Si5C3 in P-43m, #215, lattice parameters set to Ge5C3 values by PET-MAD-S 1.6 (machine-learned potential) → lowest ω_opt(Γ) (< 0 if imaginary) 266.7 1/cm
Al8N5P3 in P3m1 by PET-OMat-S (machine-learned potential) → lowest ω_opt(Γ) (< 0 if imaginary) 42.23 1/cm
hexagonal MoP, under biaxial strain of -1% in the (10-10) plane by PET-OMAD-S (machine-learned potential) → lowest ω_opt(Γ) (< 0 if imaginary) 404.5 1/cm
Na2CuNbO4 in P-6m2, #187 by MACE-MPA-0 (machine-learned potential) → lowest ω_opt(Γ) (< 0 if imaginary) -54.08 1/cm
tetragonal WSi2 by DFT (PBE) → lowest ω_opt(Γ) (< 0 if imaginary) 251.8 1/cm
ordered AlAs0.8Sb0.2 in Cm, #8 by MACE-MPA-0 (machine-learned potential) → lowest ω_opt(Γ) (< 0 if imaginary) 70.97 1/cm
TaMo in Cmmm, +1.5% biaxial strain in the (100) plane by EAM (force field) → lowest ω_opt(Γ) (< 0 if imaginary) 112.8 1/cm
ordered KCl0.5Br0.5 in R-3m, #166, ε_[11-20] = +3%, uniaxial by vdW-DF-cx → lowest ω_opt(Γ) (< 0 if imaginary) 86.00 1/cm